Computed values

substrate-free Hf₀.₅Zr₀.₅O₂ film with a thickness of 6 cation layers, cut parallel to the (001) plane of the polar Pca21 crystal, polarization along c, alternating Hf and Zr planes, 1×2 surface cell, 2 × (OH⁻ on +P, H⁺ on −P), 2 Nd on Hf sites and 1 O vacancy per 53 Å² cell, dopants in the surface cation layer on the +P side by PBEsol on r²SCAN+rVV10 geometries (remark: the same calculation in r2SCAN+rVV10 missed its lab check; includes a lasting rearrangement of the host; the doped film is only metastable with the dopants in the middle; includes a rearrangement of a face with the dopants in the middle) -> segregation energy relative to the film midplane, with E_seg < 0 meaning segregation is favourable -0.512 eV per Nd
platinum (Pt) [Fm3̄m, cubic], S at a vacancy trap site, equilibrium vacancies, 1 bar H₂S + 1 bar H₂, compound formation excluded by PBEsol on rescaled r²SCAN geometries (remark: not checked against measurements; run without spin, though r2SCAN would give the crystal moments) -> log10 of the sulfur solubility (atoms per host atom) at 100 °C -17.8, log10 of the sulfur solubility (atoms per host atom) at 400 °C -10.5, log10 of the sulfur solubility (atoms per host atom) at 800 °C -7.0
first TS of the aqueous Zr(OH)₃-OZr(OH)₃ + H₃PO₄ reaction (Zr-O bond breaking, cluster model of ZrO₂), no further explicit waters, etchant at 1 mol/L, a path on which the metal first binds the new group; at this point: Zr-O forms by ωB97M-V/SMD//B3LYP-D4 -> Wiberg bond order between the central Zr and the leaving O 0.88, central Zr atomic charge (IAO) 1.83 e, net atomic charge of the leaving O from IAO population analysis -0.83 e, Wiberg bond index (WBI) for the incipient Zr–O bond 0.05
gaseous GeCl3(hfac), name: trichloro(hexafluoroacetylacetonato)germane by G0W0@ωB97X-D3(BJ)//ωB97X-D3(BJ) (remark: not checked against measurements) -> vertical ionization energy from occupied level 23 (counted from the HOMO, degenerate levels as one) 20.7 eV, vertical ionization energy from occupied level 24 (counted from the HOMO, degenerate levels as one) 20.7 eV, vertical ionization energy from occupied level 25 (counted from the HOMO, degenerate levels as one) 21.5 eV, vertical ionization energy from occupied level 26 (counted from the HOMO, degenerate levels as one) 22.6 eV, vertical ionization energy from occupied level 27 (counted from the HOMO, degenerate levels as one) 24.2 eV, vertical ionization energy from occupied level 28 (counted from the HOMO, degenerate levels as one) 25.1 eV
gas-phase conversion of Si(CH₃)(NH₂)₃ to Si(NH₂)₄ via protonolysis by NH₃ with release of CH₄ by transition-state theory with Eckart tunneling on CCSD(T)//ωB97X-D3(BJ) (remark: the same calculation in ωB97M-V missed its lab check on rates) -> log10 k at 100 °C (high-pressure limit, k in cm³ molecule⁻¹ s⁻¹) -40.1, log10 k at 200 °C (high-pressure limit, k in cm³ molecule⁻¹ s⁻¹) -34.7, log10 k at 300 °C (high-pressure limit, k in cm³ molecule⁻¹ s⁻¹) -31.1, log10 k at 400 °C (high-pressure limit, k in cm³ molecule⁻¹ s⁻¹) -28.5
amorphous In-Ga-Zn-O (In:Ga:Zn = 1:2:1), O atom (neighbours Ga at 1.88 Å (which has 3 O), Zn at 1.95 Å (5 O), Zn at 2.06 Å (4 O), In at 2.18 Å (6 O); 2.83 Å from the defect) at an O vacancy (charge +1; the missing O was bonded to 3 Ga; nearest metals Ga at 1.8 Å, Ga at 1.9 Å, Ga at 2.2 Å, Zn at 2.8 Å and Ga at 3.5 Å) by LAK on r²SCAN geometries (remark: not checked against measurements; a learned potential made the glass; this form is never the stable one in HSE06) -> isotropic ¹⁷O hyperfine constant a_iso -60.3 MHz, principal ¹⁷O hyperfine coupling constant of smallest magnitude -50.0 MHz, ¹⁷O hyperfine principal value (intermediate in magnitude) -50.1 MHz, ¹⁷O hyperfine principal value (largest in magnitude) -80.8 MHz
adsorbed CH₄ on a hydroxylated α-Al₂O₃(0001) slab with 5.1 terminal OH and 5.1 bridging OH per square nanometre, molecularly adsorbed at 0.73 per nm² by rev-vdW-DF2//r²SCAN+rVV10 (remark: not checked against measurements) -> ΔE_ads (negative means binding) -0.14 eV
baddeleyite (zirconium dioxide), Cl–C defect pair (Cl_O–C_O), charge state -2, total spin 1/2, O sites with CN = 4 (avg. O–Zr 2.21 Å) and CN = 3 (avg. 2.09 Å), point group ≈ C1 by r²SCAN on HSE06 geometries -> N↑ − N↓ summed over all C atoms 0.00 electrons, N↑ − N↓ summed over all Cl atoms 0.01 electrons, N↑ − N↓ summed over all O atoms 0.28 electrons, N↑ − N↓ summed over all Zr atoms 0.70 electrons
reactant complex of the gas-phase ligand exchange WOF4 + SiH3N(CH3)2 → WO(N(CH3)2)F3 + SiH3F, 2S+1 = 1 by r²SCAN-D4//ωB97X-D3(BJ) (remark: not checked against measurements) -> ΔH_298 with respect to the isolated reactants -89.5 kJ/mol
the aqueous cleavage of the Si-O bond of Si(OH)F2-OH by F⁻ with NH4⁺, 3 further explicit waters, etchant at 1 mol/L, its parts already together, associative path by ωB97M-V/SMD//B3LYP-D4 (remark: this method missed its lab check) -> electronic energy ΔE of the prereaction complex referenced to the free reactants -59.8 kJ/mol, Eel(TS1, Si-F formation) − Eel(separated reactants) -47.1 kJ/mol, electronic energy change from the separated reactants to the first intermediate (adduct) -88.0 kJ/mol, relative electronic energy of TS2 (2 H transfers, separated reactants as zero) -19.6 kJ/mol, ΔEel(separated reactants → adduct IM2) -29.4 kJ/mol, relative electronic energy of TS3 (Si–O scission with H transfer, separated reactants = 0) -17.0 kJ/mol
hafnia (HfO₂) [Pca2₁, orthorhombic], polar orthorhombic cell, lattice parameters b < c < a, shear along [010] on (001), other stresses fully relaxed by PBEsol (remark: the same calculation in r2SCAN missed its lab check; the crystal gives way abruptly) -> ideal shear strength τ_max (first peak of true stress vs. strain) 8.97 GPa
the gas-phase dissociative electron attachment e⁻ + Co(iPr-amd)2 → Co(iPr-amd) + iPr-amd⁻, iPr-amd: N,N'-diisopropylacetamidinato by PBE0-D3(BJ)//ωB97X-D3(BJ) (remark: not checked against measurements) -> thermochemical threshold Eth(0 K) 2.45 eV
attack of F⁻(aq) that cleaves the Y–O linkage in Y(OH)₂(H₂O)–OSi(OH)₃ (a molecular model of yttrium silicate), microsolvated by 3 extra waters, 1 mol/L etchant, metal binds the entering ligand first by LC-ωPBE-D3(BJ)/SMD//B3LYP-D4 (remark: this method missed its lab check; the metal has fewer neighbors than in many solids, so may react far more easily than its film; the metal may hold too few waters; ωB97M-V's barriers on metals are below measured ones; forms with a further bridge, which can be much lower, were left out) -> log₁₀(k_TST/s⁻¹) per bond (25 °C, [etchant] = 1 M) 6.9
Mo(NH₂)₂Cl₂···NH₃ precursor complex on the gas-phase protolysis pathway to Mo(NH₂)₃Cl + HCl, spin multiplicity 3 by ωB97X-D3(BJ) -> H-Cl bond distance (bond that forms during the reaction) 2.85 Å, H-Cl MBO (bond formed on reaction) 0.00
a-InZnO (In:Zn = 5:1), O atom (bonded to 2 In and 2 Zn; 2.70 Å from the defect) at interstitial H (charge -1; as a hydroxyl; nearest metals Zn at 2.5 Å, Zn at 2.6 Å, In at 2.7 Å, In at 2.7 Å and In at 2.8 Å) by HSE06 on r²SCAN geometries (remark: such values missed their lab check; a learned potential made the glass; it may ionize in a larger cell; metals trap two of the electrons, and in HSE06 such forms are almost never as stable as charge +1) -> ¹⁷O quadrupole coupling C_Q (eQV_zz/h) -1.74 MHz
gas-phase dissociation Hnacnac → CH3NHC(CH2)CHC(CH3)NCH3 + H, parent molecule: N,N'-dimethyl-2,4-pentanediimine (enamine) by CCSD(T)//ωB97X-D3(BJ) (remark: not checked against measurements) -> bond dissociation energy (BDE) at 0 K 3.74 eV
the transition state of the gas-phase insertion HfF4 + SiF2 → Hf(SiF3)F3, singlet path, step 2 of 2 by ωB97X-D3(BJ) -> interatomic distance R(Hf-F) for the bond cleaved during the reaction 1.94 Å, Mayer bond order of the Hf–F bond broken in the reaction 0.83, Hf-Si bond distance (bond that forms during the reaction) 3.50 Å, Hf-Si MBO (bond formed on reaction) 0.10, Si-F bond distance (bond that forms during the reaction) 2.51 Å, Si-F MBO (bond formed on reaction) 0.10
reaction Co(acac)3(g) + SiH4(g) → CoSi(s) + 9/2 C2H4(g) + 6 CO(g) + 7/2 H2(g), acac: acetylacetonate by optB88-vdW//rev-vdW-DF2 (remark: this method missed its lab check, putting depositions too far uphill) -> electronic energy change of the reaction, ΔE 9.75 eV, reaction free energy at 200 °C with each gas at 1 bar -0.15 eV, reaction free energy at 300 °C with each gas at 1 bar -1.97 eV, reaction free energy at 400 °C with each gas at 1 bar -3.77 eV
wurtzite aluminum nitride [P6₃mc, hexagonal], Ir substituting for Al (Ir_Al), charge 0, spin 1, about C3v symmetry, nucleus: Al with 4 N at 1.88 to 1.91 Å, 2.96 Å from the atom with the most spin, mean of 3 alike by r²SCAN on HSE06 geometries -> ²⁷Al quadrupolar coupling constant -2.39 MHz, spin-up minus spin-down electron count in the atom's Voronoi cell 0.002 electrons
the reaction SiH3Cl* → SiH2Cl* + H* on Ni/Si-terminated NiSi(111) precovered with 1.7 CH2CHCH2 per nm², 1.16 nm² cell by optB88-vdW//rev-vdW-DF2 (remark: the same calculation in rev-vdW-DF2 missed its lab check on clean surfaces' barriers; the barrier may be too low, as DFT didn't follow the whole path) -> activation energy from the adsorbed reactant 0.01 eV, activation energy of the reverse reaction from the separately adsorbed products 1.25 eV, transition-state energy referenced to the vapour-phase reactant -0.43 eV
InGaZnO₄ (R3m) doped with iodine to 7.7×10²⁰ atoms/cm³ (1.56% of the oxygen sites), Ga and Zn each in their own layers, supercell of neutral dopants, dopant site with 1 Ga and 3 Zn nearest neighbors, lattice constants from undoped r2SCAN, SOC not included by r²SCAN (remark: the same calculation in HSE06 missed its lab check) -> calculated ΔEg on doping (host-like band edges) 0.000 eV
hydrogenated amorphous silicon, with 10% H (modelled as H12Si108), reaction Si-H + HCl → Si-Cl + H2 of one molecule with one Si-H bond, at one 1.49 Å bond picked for a low transition state, with the attacked Si bonded to H at 1.49, Si at 2.34, Si at 2.36 and Si at 2.37 Å, and the leaving H to 1 Si by r²SCAN on r²SCAN+rVV10 geometries (remark: not checked against measurements; a learned potential made the glass; some cells of the glass have a lower form) -> relative energy ΔE of the reactant complex (free gas + empty glass = 0) -0.14 eV
niobium trialuminide (NbAl₃) [I4/mmm, tetragonal], S bound to the Nb vacancy, nearest neighbors of S: 8 Al by RPBE on rescaled r²SCAN geometries (remark: not checked against measurements) -> interstitial S–vacancy binding energy without zero-point correction (positive = attractive) 3.87 eV, zero-point-corrected vacancy binding energy E_bind of interstitial S (ZPE from r2SCAN, positive when binding is favorable) 3.90 eV
STO (SrTiO₃) [Pm3̄m, cubic], brittle cleavage parallel to the (111) crystallographic plane, cubic perovskite, stepped cleavage in a 5.52 × 9.57 Å surface cell by r²SCAN (remark: not checked against measurements; in r2SCAN the structure is unstable, or nearly so, even before it's strained; may depend on the slab's thickness) -> work of cleavage into two relaxed surfaces with the energetically most favourable structure found at the r2SCAN level 2.81 J/m^2